DFT results

compound	space group	case	functional	remark	result
hexagonal Tl3OAt	P63/mmc	-	DFT-PBEsol	-	cell volume per atom 28.5 Å3/atom
monoclinic Ba4Ni4SiGe7	Cm	-	DFT-PBEsol	-	density of states within about 0.4 eV of the Fermi energy 0.615 states/eV per atom; GH 37.27 GPa; modulus of elasticity (Hill average) 95.67 GPa; highest Gamma-point phonon wavenumber of the calculated cell 293.8 1/cm; mixing energy relative to BaNiGe2 and BaNiSi2 in the Cmcm structure 6.172 meV atom⁻¹; Poisson's ratio (Voigt–Reuss–Hill average) 0.284
orthorhombic TiTaNbCo9	Amm2	neutral cobalt vacancy (next to 8 Co, 1 Nb, 1 Ta and 2 Ti), 24-atom cell	DFT-PBEsol	-	density of states within about 0.4 eV of the Fermi energy 1.267 states/eV per atom
tetragonal LiBaNb2O6	P4/mmm	-	MS0	-	density of states within about 0.4 eV of the Fermi energy 0.176 states/eV per atom
monoclinic CuF3	C2/m	sheet, 1 layer	HISS	-	valence band maximum below the vacuum level 12.75 eV
RbBrF2	P63/mmc	Te substituting for Br, 1 in 8	DFT-r2SCAN	doubtful: two programs disagree under PBEsol	avg. dopant–NN distance (2 neighbors) 2.112 angstrom
trigonal Ti2NbRu6Al3(10-10) surface	P-3m1	7.4 Å film	PET-MAD-S 1.6 (machine-learned potential)	-	γ_surf 3.06 J m-2
monoclinic MnCoNiSe3	P21/m	-	rVV10	doubtful	E_f -0.26 eV/atom